First-principles data

At the HSE level, tantalum at the zirconium position (next to 4 Al, 4 Pd and 4 Zr) in tetragonal Zr3Pd2Al (space group P4/mmm) (on 1 of 12 sublattice sites) shows a substitutional energy of 0.81 eV.
According to GGA-PBEsol, the (100) surface of stannite copper iron tin sulfide (d_slab = 8.1 Å) (remark: not the ground state) has a magnetization M of 0.50 μB/atom.
At the GGA-PBEsol level, monoclinic GeSi2N4 (space group P2_1/m) shows an εs of 8.7.
At the HSE level, tin at the boron position in rhombohedral KBO2 (potassium metaborate) (space group R-3c) (on 1 of 12 sublattice sites) shows a calculated widest gap in the density of states around EF of 3.082 eV, a calculated electronic gap between occupied and empty levels of 1.956 eV, a total spin magnetic moment of the cell of 1 Bohr magnetons and a highest spin moment of any atom of 0.245 Bohr magnetons.